DFT results

formula & symmetry & functional & average distance from the Ga site to its first coordination shell [Å] \\
\hline
Ga3Sc6Cd2Mg & C2/m, #12 & r2SCAN & 3.128 \\
Ga5N3As2 & Cm, #8 & r2SCAN & 2.020 \\